## V4GaLiO8 (I-4, no. 82)
r²SCAN+U results
rms displacement at 298 K (Li, c): 0.095 Å
rms displacement at 298 K (Li, perpendicular to c): 0.096 Å
rms displacement at 298 K (Ga, c): 0.061 Å
rms displacement at 298 K (Ga, perpendicular to c): 0.062 Å
rms displacement at 298 K (V, c): 0.062 Å
rms displacement at 298 K (V, perpendicular to c): 0.062 Å

## Ca4As2S (I-42d, no. 122)
r2SCAN results
rms displacement at 298 K (Ca, c): 0.107 Å
rms displacement at 298 K (Ca, perpendicular to c): 0.104 Å
rms displacement at 298 K (As, c): 0.092 Å
rms displacement at 298 K (As, perpendicular to c): 0.094 Å
rms displacement at 298 K (S, c): 0.148 Å
rms displacement at 298 K (S, perpendicular to c): 0.098 Å